Calculated properties

1. monoclinic Mo$_{4}$S$_{5}$SeTe$_{2}$ in Pm, monoclinic: PET-MAD-S 1.6+D3(BJ) (machine-learned potential) shear modulus (Hill average) 26.44 GPa, Young's modulus (Hill average) 66.04 GPa, highest zone-centre vibration of the computed cell 418.2 cm⁻¹, energy of mixing from Mo4S5Se3 and Mo4S5Te3 in the Pm structure -7.484 meV/atom, Poisson's ratio (Hill average) 0.249
2. TiSi2-type titanium digermanide: GGA-PBEsol (remark: doubtful: it includes the strain energy of another functional's geometry) formation energy -0.5 eV per atom